Simulation summary

Crystal  System  Theory  Result
gas-phase ligand exchange Rh(acac)(cod) + AlCl3 → Rh(cod)Cl + Al(acac)Cl2  acac: acetylacetonate, cod: 1,5-cyclooctadiene  ωB97X-D3(BJ)  S(TS) − ΣS(isolated starting reactants) at 298 K and 1 bar for step 2 of 2 on the singlet path -191.7 J/(mol K); zero-point correction to the barrier measured from the separated reactants for step 2 of 2 on the singlet pathway 3.8 kJ mol⁻¹
gas-phase ligand-exchange reaction Mo(CH2CHCH2)4 + AlH3 → MoH(CH2CHCH2)3 + AlH2(CH2CHCH2)  -  ωB97X-D3(BJ)  S(TS) − ΣS(isolated starting reactants) at 298 K and 1 bar for step 1 of 2 on the singlet path -131.8 J/(mol K); zero-point correction to the barrier measured from the separated reactants for step 1 of 2 on the singlet pathway 3.4 kJ mol⁻¹